DFT results

With r²SCAN, we obtain for YbP2N4 in No. 9 a mn* at 14° to the bc-plane normal of 0.63 m₀, an electron m* (∥ b) of 1.3 m₀ and an effective mass of electrons at an angle of 14° to the crystallographic c axis of 1.9 m₀. With r²SCAN, we obtain for Ni2VS4 in Imma a shear elastic modulus of 45.7 GPa, a Young's modulus E of 117 GPa, a Poisson coefficient of 0.28, a density of 4.41 g cm⁻³, a bulk modulus of 86.2 GPa and a universal anisotropy of 0.13. Calculations on Nb2PdSe4S2 in No. 12 with r2SCAN+rVV10 yield an average Bader volume of Pd of 17.8 Å^3, an average Bader volume of Nb of 12.6 Å^3, an average Bader volume of Se of 25.4 Å^3 and an average Bader volume of S of 23.0 Å^3. With r²SCAN, we obtain for Ra3In2O6 in No. 139 a formation energy per atom of -2.3 eV/atom.